r²SCAN run on amorphous InGaZnO4 (cooled at 3 K/ps), Zn atom (bonded to 4 O; 3.09 Å from the defect) at interstitial H (charge -1; as H on metal; nearest metals Ga at 1.6 Å, Zn at 2.0 Å, Zn at 2.4 Å, Ga at 3.1 Å and Zn at 3.1 Å) (remark: such values missed their lab check; a learned potential made the glass; usually not the lowest form at this charge) finished: ⁶⁷Zn NQCC (C_Q) = 22.9 MHz, EFG tensor asymmetry = 0.40
HSE06 on r²SCAN geometries run on amorphous In-Ga-Zn-O (In:Ga:Zn = 2:1:2), Zn atom (bonded to 4 O and 1 H; to 4 O without the defect; 1.75 Å from the defect) at interstitial H (charge -1; as H on metal; nearest metals Zn at 1.6 Å, Zn at 1.7 Å, Ga at 2.8 Å, Zn at 3.3 Å and Ga at 3.3 Å) (remark: such values missed their lab check; a learned potential made the glass; usually not the lowest form at this charge) finished: ⁶⁷Zn NQCC (C_Q) = 21.9 MHz